DFT results

crystal	space group	theory	result
Sr2PbO4	Pbam, #55	r2SCAN+rVV10	depth of the hole polaron level 1.31 eV; self-trapping energy of the hole polaron 0.36 eV
Ba(C2H2O4)(C2O4)·2H2O	C2/c, #15	r2SCAN	depth of the hole polaron level 3.49 eV; self-trapping energy of the hole polaron 1.40 eV
Nd2SiS5	P21/c, #14	r2SCAN	depth of the hole polaron level 0.91 eV; self-trapping energy of the hole polaron 0.18 eV
rosiaite-type CaSb2O6	-	r2SCAN	depth of the hole polaron level 1.97 eV; self-trapping energy of the hole polaron 0.757 eV
Be2AlO2N	Cmc21	r2SCAN	depth of the hole polaron level 1.94 eV; self-trapping energy of the hole polaron 0.738 eV
Sr2Hf3O8	C2/m, #12	r2SCAN	depth of the hole polaron level 2.19 eV; self-trapping energy of the hole polaron 0.796 eV
BaSiO3	P212121	r2SCAN	depth of the hole polaron level 2.52 eV; self-trapping energy of the hole polaron 0.99 eV; depth of the small hole polaron state localised on oxygen 2.52 eV
S2O5F2	P-421c	r2SCAN+rVV10	depth of the hole polaron level 2.36 eV; self-trapping energy of the hole polaron 0.971 eV
MoSiO5	C2/c, #15	r2SCAN	depth of the hole polaron level 1.69 eV; self-trapping energy of the hole polaron 0.72 eV
CaV2O6	C2/m	r2SCAN	depth of the hole polaron level 1.40 eV; self-trapping energy of the hole polaron 0.50 eV; depth of the small hole polaron state localised on oxygen 1.40 eV
SnO(SO4)	C2/c	r2SCAN	depth of the hole polaron level 2.49 eV; self-trapping energy of the hole polaron 1.115 eV
Sc2(SeO3)3	P63/m	r2SCAN	depth of the hole polaron level 2.11 eV; self-trapping energy of the hole polaron 0.83 eV
Sr3TeO6	P21/c, #14	r2SCAN	depth of the hole polaron level 2.04 eV; self-trapping energy of the hole polaron 0.75 eV; depth of the small hole polaron state localised on oxygen 2.04 eV
Mg3ZnO4	Pm-3m	r2SCAN	depth of the hole polaron level 1.09 eV; self-trapping energy of the hole polaron 0.104 eV
HoAlO3 perovskite	-	r2SCAN	depth of the hole polaron level 1.45 eV; self-trapping energy of the hole polaron 0.464 eV
SrPrScO4	P212121, #19	r2SCAN	depth of the hole polaron level 1.66 eV; self-trapping energy of the hole polaron 0.485 eV